Simulation summary

Within r2SCAN+rVV10, MgZn2CoF8 (space group P-1) (remark: doubtful: it includes the strain energy of another functional's geometry) is found to have an energy of mixing from Mg3CoF8 and Zn3CoF8 in the C2/m structure of 1.608 meV/atom.